First-principles data

compound	space group	method	theoretical energy gap [eV]
CaBe2Te3	Cc	DFT-HSE06	2.59
O₆Sc₃Y	Ia-3	r²SCANh	5.12